Calculated properties

[a mean-field microkinetic model on rev-vdW-DF2 (worse than guessing on published processes)] thermal ALD of ScSi on Sc/Si-terminated ScSi(010) (axes c < a < b) from Sc(MeCp)3, then SiH3Cl, doses: 10 Pa for 2 s then 100 Pa for 10 s, with 5 s purges (remark: this model missed its lab check; the model has no silicide that is richer in Si; growth from the precursor alone may be false; the precursor already loosens a ligand as it lands; the model has no sink for the precursor's carbon, so any that stays limits growth; no growth of ScSi; that may be false, as this functional puts deposition too far uphill): net Sc gain per ALD cycle at a substrate temperature of 100 °C = 0.00 atoms/nm²